Computed values

Formula & Space group & System & observed & Method & Remark & m$_e$* [mₑ] \\
\hline
monoclinic Mo3 S4 Se4 W1 & Pm & +2% biaxial strain parallel to (001), zero out-of-plane strain & - & GGA-PBE & - & 0.62 \\
27R-SiC & R3m & (0001) in-plane biaxial strain of +1.2% & unstrained SiC (α, P63mc): electron mass 0.6 m_e (averaged effective mass) & GGA-PBEsol & - & 0.39 \\
trigonal scandium indium aluminum arsenide ScInAl$_2$As$_4$ & P3m1 & - & - & DFT-LDA & - & 0.92 \\
YScAl2N4 & Pmm2 & - & - & DFT-LDA & - & 0.35 \\
orthorhombic cesium manganese tin telluride Cs$_2$MnSnTe$_4$ & Fddd & ε = +3.6% along [010], all other strain components zero & - & GGA-PBE & - & 0.37 \\
monoclinic gallium aluminum nitride Ga$_3$AlN$_4$ & Pm & +1.2% axial strain in the [010] direction & - & vdW-DF-C09 & - & 0.21 \\
tetragonal cadmium fluoride CdF$_2$ & P4$_2$/mnm & (001) in-plane biaxial strain of +1.2% & unstrained CdF2 (Fm-3m): electron mass 0.4 m_e & GGA-PBE & - & 0.43 \\
orthorhombic lithium carbide LiC & Immm & (010) in-plane biaxial strain of +3% & - & PBEsol+D3(BJ) & - & 0.57 \\
2H-CuScO$_2$ & - & - & - & GGA-PBE & - & 1.07 \\
monoclinic palladium platinum iodide PdPtI$_4$ & Pc & - & - & GGA-PBEsol & doubtful & 0.49 \\
rhombohedral Ge4 S1 Sn1 Te4 & R3m & - & - & MS2 & - & 0.28 \\
trigonal lead mercury sulfide PbHgS$_2$ & P3m1 & - & - & r²SCAN & - & 0.20 \\
hexagonal indium telluride InTe & P-6m2 & (0001) in-plane biaxial strain of -0.75% & unstrained InTe (tetragonal, I4/mcm): electron mass 0.09 m_e & PBE+D4 & - & 0.06 \\
monoclinic H2 Na1 O3 P1 Te1 & Cm & - & - & GGA-PBEsol & - & 0.52 \\
tetragonal Ge1 Hf1 O4 & P-4m2 & at 4 GPa & - & DFT-LDA & - & 0.24 \\
Mg2SnGeO6 & R3 & - & - & DFT-LDA & - & 0.33 \\